{"formula": "Hf(HBr)(NH2)Br2 on Hf/N-terminated HfN(100)", "xc": "optB88-vdW//rev-vdW-DF2", "remark": "the same calculation in rev-vdW-DF2 missed its lab check; a structure isn't fully relaxed; a bond is so stretched that an adsorbate may be little more than its pieces; some starts fell apart, so it may be short-lived", "formation energy ΔEf with respect to solid hafnium and gaseous HBr, NH3 and H2 [eV]": -7.22}